First-principles data

HfPtSSe3 (space group Cm); r2SCAN+D3(BJ); lowest photon energy hν with α ≥ 10 μm⁻¹: 1.398 eV; R(589 nm): 41.14 %; optical constant n at 589 nm: 3.764; k at 589 nm: 1.698; optical constant n at 193 nm: 1.952; k at 193 nm: 1.791
Ba3Lu2Se6 (space group I4/mmm); HSE; lowest photon energy hν with α ≥ 10 μm⁻¹: 3.485 eV; R(589 nm): 17.82 %; optical constant n at 589 nm: 2.461; k at 589 nm: 0.000; optical constant n at 193 nm: 2.149; k at 193 nm: 1.559
Mg2S4TeZn3 (space group R3m); TASK; lowest photon energy hν with α ≥ 10 μm⁻¹: 4.743 eV; R(589 nm): 13.39 %; optical constant n at 589 nm: 2.154; k at 589 nm: 0.003; optical constant n at 193 nm: 2.929; k at 193 nm: 1.137
SiSn (space group P3m1); GGA-PBEsol; lowest photon energy hν with α ≥ 10 μm⁻¹: 1.614 eV; R(589 nm): 49.67 %; optical constant n at 589 nm: 5.188; k at 589 nm: 1.715; optical constant n at 193 nm: 0.701; k at 193 nm: 2.253
gallium dibromide (space group C2/m), at 1.5 GPa; LAK; lowest photon energy hν with α ≥ 10 μm⁻¹: 3.626 eV; R(589 nm): 13.67 %; optical constant n at 589 nm: 2.173; k at 589 nm: 0.000; optical constant n at 193 nm: 2.132; k at 193 nm: 0.965
Cu3La3Sb4 (space group I-43d), at 2 GPa; HSE; lowest photon energy hν with α ≥ 10 μm⁻¹: 1.360 eV; R(589 nm): 54.94 %; optical constant n at 589 nm: 4.645; k at 589 nm: 3.060; optical constant n at 193 nm: 1.257; k at 193 nm: 2.509
BeS3TeZn3 (space group Imm2), Cm-type order, 42% pairs of dissimilar atoms; GGA-PBEsol; lowest photon energy hν with α ≥ 10 μm⁻¹: 3.191 eV; R(589 nm): 23.71 %; optical constant n at 589 nm: 2.896; k at 589 nm: 0.074; optical constant n at 193 nm: 2.092; k at 193 nm: 2.425
AlAuSe4Sn (space group C2), ordered, space group I-4; HSE; lowest photon energy hν with α ≥ 10 μm⁻¹: 2.004 eV; R(589 nm): 34.84 %; optical constant n at 589 nm: 3.741; k at 589 nm: 0.699; optical constant n at 193 nm: 2.336; k at 193 nm: 1.986
RuAg2O2F4 (space group C2/m); HSE; lowest photon energy hν with α ≥ 10 μm⁻¹: 2.049 eV; R(589 nm): 34.41 %; optical constant n at 589 nm: 3.662; k at 589 nm: 0.776; optical constant n at 193 nm: 1.727; k at 193 nm: 0.461
La2MoO6 (space group I-42m); r²SCAN; lowest photon energy hν with α ≥ 10 μm⁻¹: 4.494 eV; R(589 nm): 13.28 %; optical constant n at 589 nm: 2.147; k at 589 nm: 0.000; optical constant n at 193 nm: 2.423; k at 193 nm: 1.207
Mg4S5Zn (space group R-3m); r²SCAN; lowest photon energy hν with α ≥ 10 μm⁻¹: 4.251 eV; R(589 nm): 18.28 %; optical constant n at 589 nm: 2.494; k at 589 nm: 0.000; optical constant n at 193 nm: 3.301; k at 193 nm: 1.861
Ba2Ca4O8Ti (space group I4/mmm); r²SCAN; lowest photon energy hν with α ≥ 10 μm⁻¹: 3.904 eV; R(589 nm): 11.81 %; optical constant n at 589 nm: 2.047; k at 589 nm: 0.000; optical constant n at 193 nm: 2.116; k at 193 nm: 0.578
Ca3NiMnO6 (space group R-3c), -2.4% biaxial strain in the (11-20) plane; GGA-PBEsol (remark: not the ground state); lowest photon energy hν with α ≥ 10 μm⁻¹: 2.918 eV; R(589 nm): 18.93 %; optical constant n at 589 nm: 2.527; k at 589 nm: 0.168; optical constant n at 193 nm: 2.022; k at 193 nm: 1.052
GaNaTe2 (space group P-4m2); GGA-PBEsol; lowest photon energy hν with α ≥ 10 μm⁻¹: 2.250 eV; R(589 nm): 28.27 %; optical constant n at 589 nm: 3.243; k at 589 nm: 0.287; optical constant n at 193 nm: 1.413; k at 193 nm: 2.169
GeO2Sn (space group Pc); rev-vdW-DF2; lowest photon energy hν with α ≥ 10 μm⁻¹: 2.910 eV; R(589 nm): 23.68 %; optical constant n at 589 nm: 2.896; k at 589 nm: 0.011; optical constant n at 193 nm: 1.547; k at 193 nm: 1.251
MgCdSn2O4 (space group Pmm2); TASK; lowest photon energy hν with α ≥ 10 μm⁻¹: 2.006 eV; R(589 nm): 18.34 %; optical constant n at 589 nm: 2.369; k at 589 nm: 0.502; optical constant n at 193 nm: 1.711; k at 193 nm: 0.891
HfLaO6Sb (space group P312), -1% biaxial strain parallel to (11-20); HSE; lowest photon energy hν with α ≥ 10 μm⁻¹: 6.149 eV; R(589 nm): 9.139 %; optical constant n at 589 nm: 1.867; k at 589 nm: 0.000; optical constant n at 193 nm: 2.356; k at 193 nm: 0.251
Al5H9 (space group I4mm); rev-vdW-DF2; lowest photon energy hν with α ≥ 10 μm⁻¹: 2.934 eV; R(589 nm): 16.28 %; optical constant n at 589 nm: 2.353; k at 589 nm: 0.000; optical constant n at 193 nm: 1.426; k at 193 nm: 1.174
AgClH2O (space group Pmma), +2% equibiaxial strain in (001), other strain components zero; HSE; lowest photon energy hν with α ≥ 10 μm⁻¹: 5.082 eV; R(589 nm): 7.724 %; optical constant n at 589 nm: 1.770; k at 589 nm: 0.000; optical constant n at 193 nm: 1.885; k at 193 nm: 0.470
Hg2MgSe6Zn3 (space group Pmm2); HSE; lowest photon energy hν with α ≥ 10 μm⁻¹: 2.840 eV; R(589 nm): 22.22 %; optical constant n at 589 nm: 2.760; k at 589 nm: 0.239; optical constant n at 193 nm: 2.613; k at 193 nm: 1.699
AlLaSe2 (space group Cm), at 3 GPa; MS2; lowest photon energy hν with α ≥ 10 μm⁻¹: 1.395 eV; R(589 nm): 44.05 %; optical constant n at 589 nm: 4.116; k at 589 nm: 1.803; optical constant n at 193 nm: 1.953; k at 193 nm: 2.252
Ge5Mg2O8Zn (space group P4mm), at 1 GPa; r2SCAN+rVV10; lowest photon energy hν with α ≥ 10 μm⁻¹: 3.003 eV; R(589 nm): 21.30 %; optical constant n at 589 nm: 2.707; k at 589 nm: 0.133; optical constant n at 193 nm: 1.691; k at 193 nm: 1.251
orthorhombic perovskite bismuth indate (space group Pna21), +2.25% biaxial strain parallel to (100); HSE; lowest photon energy hν with α ≥ 10 μm⁻¹: 4.340 eV; R(589 nm): 15.56 %; optical constant n at 589 nm: 2.303; k at 589 nm: 0.000; optical constant n at 193 nm: 2.195; k at 193 nm: 1.365
F5GaSn (space group C2/c); GGA-PBEsol; lowest photon energy hν with α ≥ 10 μm⁻¹: 4.007 eV; R(589 nm): 8.304 %; optical constant n at 589 nm: 1.810; k at 589 nm: 0.000; optical constant n at 193 nm: 1.671; k at 193 nm: 0.842